Simulation summary

SiO2(101) (α-cristobalite, 4.9 single silanols/nm²), reaction O-Sn(NMe2)2(OH)* + H2O → O-Sn(NMe2)(OH)2* + HNMe2 (co-reactant's ligand exchange; following O-H* + Sn(NMe2)4 → O-Sn(NMe2)3* + HNMe2 and then O-Sn(NMe2)3* + H2O → O-Sn(NMe2)2(OH)* + HNMe2; the grafted Sn is bonded to one O of the surface), 1.63 nm² cell by HSE06-D3(BJ)//r2SCAN+rVV10 (remark: not checked against measurements) -> ΔE_ads of the pre-reaction complex (negative when bound) -0.79 eV, energy of reaction ΔEr (reactants and products both separated) -0.17 eV, energy of the adsorbed products relative to the separated reactants, prior to desorption -1.30 eV, energy of desorption of the volatile reaction product 1.13 eV